DFT results

[rev-vdW-DF2] substitutional W atom in the topmost atomic layer of the stepped Ir(211) surface: W height above the topmost atoms of the clean surface = -0.01 Å, W off-centering distance = 0.05 Å, nearest W–Ir separation = 2.59 Å, Bader charge on W = 0.98 e, maximal displacement magnitude among host atoms = 0.07 Å